According to r2SCAN+rVV10, C$_{14}$H$_{10}$CuN$_{2}$O$_{8}$ (P$\bar{1}$) has a mean Cu spin magnetic moment including the spin polarization it induces of 1 μ_B.
According to r2SCAN meta-GGA, VMo$_{3}$Ga$_{2}$C$_{2}$ (P3m1) has a mean V spin magnetic moment including the spin polarization it induces of 0.49 μ_B.
According to r2SCAN+U, K$_{2}$CaEuSb$_{2}$ (P$\bar{4}$m2) has a mean Eu spin magnetic moment including the spin polarization it induces of 6.97 μ_B.
According to r2SCAN meta-GGA, HgPdF$_{4}$ (P2$_{1}$/c) has a mean Pd spin magnetic moment including the spin polarization it induces of 2 μ_B.
According to r2SCAN meta-GGA, Mg$_{2}$Ni$_{6}$N (Fm$\bar{3}$m) has a mean Ni spin magnetic moment including the spin polarization it induces of 0.11 μ_B.
According to r2SCAN+rVV10, Rb$_{4}$VSe$_{4}$ (P4$_{2}$/nmc) has a mean V spin magnetic moment including the spin polarization it induces of 1 μ_B.
According to r2SCAN meta-GGA, LaNi2Pt (R-3m) has a mean Ni spin magnetic moment including the spin polarization it induces of 0.22 μ_B.
At the r2SCAN+U level, Ra2YMoO6 (Immm) shows a mean Mo spin magnetic moment including the spin polarization it induces of 1 μ_B.